compound  symmetry  system  method  remark  result
BaGaGe  P6₃/mmc, hexagonal  La dopant on a Ba site (LaBa) (site 2 of 2), 1-in-12 replacement  DFT-PBEsol  -  density of states N(E) averaged over approximately EF ± 0.4 eV 0.438 states/eV per atom
Ga₃BNAs₃(010) slab  Cm, monoclinic  5.5 Å thick film  r2SCAN+rVV10  -  calculated bandgap energy 0.40 eV
SiGe₂  C222₁, orthorhombic  -  DFT-PBEsol  -  cell volume per atom 19.6 Å^3/atom
Hf₃Ta₂NbN₆  P3m1, trigonal  O dopant on a N site (ON) (site 4 of 6), 1-in-24 replacement  WC  -  density of states N(E) averaged over approximately EF ± 0.4 eV 0.288 states/eV per atom
Mo₃S₂SeTe₃  Cm, monoclinic  2D slab, 2-layer  hybrid DFT (HSE06)  doubtful  ionization potential (IP) 5.75 eV
PdAl  -  (110) film, about 10 Å thick, with Zn for the outermost Al  DFT (r2SCAN)  -  work function φ 4.33 eV
WMo₂Al  P4₂/mmc, tetragonal  -  DFT-PBEsol  -  E_f -0.19 eV/atom
Na₆CdGe₂  C2/m, monoclinic  -  DFT-PBEsol  -  density of states N(E) averaged over approximately EF ± 0.4 eV 0.193 states/eV per atom
Ti₃S(010) slab  Cmcm, orthorhombic  9.2 Å thick film  DFT (r2SCAN)  -  density of states N(E) averaged over approximately EF ± 0.2 eV 0.971 states/eV per atom
Pb₃SnSe₂Te₂  Cm, monoclinic  -  DFT-PBEsol  -  cell volume per atom 30.3 Å^3/atom
Ba₂CaMgCd₂P₂As₂  Cm, monoclinic  -  MS0  doubtful  electron band mass 0.36 mₑ
LaYBiTe  R3m, rhombohedral  neutral Bi-on-Y antisite (BiY), relative to the pure elements, supercell of 52 atoms  DFT (r2SCAN)  -  defect formation enthalpy ΔHf 3.02 eV
U₂RhC₂(001) slab  I4/mmm, tetragonal  6.2 Å thick film  DFT (r2SCAN)  doubtful: the cell isn't fully relaxed  magnetic moment per atom 0.62 μ_B/atom
Zr₂Ni₂Sn(100) slab  P4₂/mnm, tetragonal  7.0 Å thick film  HSEsol  -  calculated bandgap energy 0.00 eV
La₂Pt₃Sn  P6₃/mmc, hexagonal  Al dopant on a Sn site (AlSn), 1-in-6 replacement  MACE-MPA-0 (machine-learned potential)  -  substitution energy E_sub -0.20 eV
Al₆C₃N₂  R3̄m, rhombohedral  Ir dopant on an Al site (IrAl) (next to 1 N), 1-in-24 replacement  hybrid DFT (HSE06)  doubtful: the moment doesn't fit the electron count, so bands are partly filled on this k-mesh  calculated max. energy gap near EF 1.876 eV; calculated gap between the highest occupied and lowest unoccupied levels 0.000 eV; M_tot per cell 1 μB; largest local magnetic moment (spin contribution) 0.317 μB